[SOGGA11] VNb6In (Pm-3, No. 200) (remark: without LO-TO splitting): highest zone-center phonon frequency = 221 cm-1
[SevenNet-l3i5 (machine-learned potential)] LaPtAuIn (R3m, No. 160) (remark: without LO-TO splitting): highest zone-center phonon frequency = 140 cm-1